First-principles data

formula  case  theory  remark  isotropic ⁹¹Zr hyperfine coupling a [MHz]
monoclinic ZrO2  F_i–H_i, charge -1, spin 1/2, about C1 symmetry, nucleus: Zr with 7 O at 2.06 to 2.28 Å, 3.34 Å from the atom with the most spin  PBEsol on HSE06 geometries  hardly checked against measurements for such a metal; this charge is never the stable one; much of the isotropic part may be the PAW potential's error; the isotropic part is numerically unsure by about 3 MHz; the orbital term is left out, and may be large; the isotropic part lacks core polarization  6.93